{"compound": "thermal ALD of NiSi on Ni/Si-terminated NiSi(010) (axes b < a < c) from Ni(EtCp)2, then SiCl4, then H2", "system": "doses: 10 Pa for 2 s then 100 Pa for 10 s then 100 Pa for 10 s, with 5 s purges", "method": "a mean-field microkinetic model on rev-vdW-DF2 (worse than guessing on published processes)", "remark": "this model missed its lab check; growth from the precursor alone may be false; the model has no sink for the precursor's carbon, so any that stays limits growth; self-limited growth, with solid C favoured", "net Ni growth per cycle (400 °C) [atoms/nm²]": 0.26, "net Si growth per cycle (400 °C) [atoms/nm²]": 0.26}
{"compound": "thermal Ni ALD on Ni(111) using Ni(Me-amd)2 followed by H2O2", "system": "doses: 10 Pa for 2 s then 100 Pa for 10 s, with 5 s purges, Me-amd: N,N'-dimethylacetamidinate", "method": "a mean-field microkinetic model on RPBE//rev-vdW-DF2 (worse than guessing on published processes)", "remark": "this model missed its lab check; the model has no sink for the precursor's carbon, so any that stays limits growth; no growth of Ni; that may be false, as this functional puts deposition too far uphill", "net Ni growth per cycle (100 °C) [atoms/nm²]": 0.00, "net Ni growth per cycle (200 °C) [atoms/nm²]": 0.00, "net Ni growth per cycle (300 °C) [atoms/nm²]": 0.00, "net Ni growth per cycle (400 °C) [atoms/nm²]": 0.00}